Calculations on a surface Al atom (bonded to 3 O, and to O of the adsorbate; 0.3 Å above the adsorbate-free surface's top heavy atom) beside intact adsorbed SiMe3(OMe) on bare α-Al2O3(0001) (coverage 0.73 per nm²) with PBEsol ΔSCF on r2SCAN+rVV10 geometries (remark: its lab check passed, but had no case like this; its calibration, in a metal, may not carry over; at best metastable, as a reacted form is lower) yield a BE(Al 2p3/2) relative to E_vac of the surface prior to adsorption (single-line experimental calibration) of 78.34 eV.